Simulation summary

CaRhH3 in Pm-3m, No. 221 by GGA-PBEsol => cell volume per atom 9.4 Å³/atom
CuTe in P4/nmm, spin-orbit: if heavy by Eliashberg theory (on r2SCAN's linear response, with PBEsol's spin-orbit correction) => logarithmic moment ω_log of the Eliashberg spectral function at the r2SCAN level, after any spin-orbit correction 7.3 meV, London magnetic penetration depth of the defect-free crystal (r2SCAN plus any SOC correction) 57 nm, clean-limit coherence length (r2SCAN, with any SOC correction) 2837 nm, r2SCAN λ⟨ω²⟩ with spin-orbit correction where applied 51 meV²
GaAl2Si2As3 in P63mc by r2SCAN+rVV10 => bulk modulus B0 81 GPa
CaV2O6 in Pmn2_1, No. 31, (100) surface plane by r²SCAN => surface energy 0.53 J m-2
CsRbCdSiSe4 in Pca2_1, No. 29 by r²SCAN => total magnetic moment per atom 0.00 μB/atom
Ca2MgBi2 in Pm, No. 6 by HSE => calculated min. direct gap 0.42 eV
ordered Mg2.5Zn0.5Sb2 in P3m1, No. 156, temperature: 300 by derived from AMSET without the carriers' screening of phonons (r2SCAN's bands fitted to HSE06's, with spin-orbit coupling), and from the phonons' Boltzmann equation (r2SCAN) => peak n-type ZT at 300 K with the calculated lattice thermal conductivity 0.38
Nb3MoB8 in P6/mmm, No. 191 by r²SCAN (remark: the magnetic order is undecided) => site magnetic moment (max.) 0.32 μB, magnetisation μ0M 0.04 T, magnitude of the spin polarisation P at the Fermi energy 9 %, energetic preference for ferromagnetism over the lowest-lying alternative ordering 1 meV per magnetic atom
Li5SbO5 in C2/m by G0W0@r2SCAN (with r2SCAN's spin-orbit coupling added) => calculated spin-orbit-corrected G0W0 minimum direct gap 6.42 eV, calculated Eg,dir − Eg (G0W0+SOC) 0.35 eV
KVO2 in C2/m, temperature: 300 by Boltzmann equation in the hybrid HSE06 (remark: without scattering by spins) => orientationally averaged κph at T = 300 K from the BTE with HSE06 force constants 8.55 W/m·K, HSE06 lattice thermal conductivity along the least conductive direction at 300 K 6.75 W/m·K, HSE06 anisotropy ratio (max/min) of the lattice thermal conductivity at 300 K 1.5
ScGaAs2 in Pna2_1, No. 33 by r²SCAN => calculated min. direct gap 0.21 eV
Ta4O in P2/c, No. 13 by GGA-PBEsol => D_calc 16.21 g/cm3, energy relative to competing phases 51 meV per atom, D(EF) 0.50 per eV per atom
alpha-Zn3V2O8 by r²SCAN => cell volume per atom 11.1 Å³/atom
Lu2Cu3GaO6 in P63/mcm by r2SCAN+U => bulk modulus B0 144 GPa
CuAl3As2Te2 in P-4m2, No. 115 by r²SCAN => cell volume per atom 25.0 Å³/atom
2H-CuScO2 in P6_3/mmc, No. 194 by r2SCAN+rVV10 => shear modulus of elasticity 48 GPa, modulus of elasticity in tension 131 GPa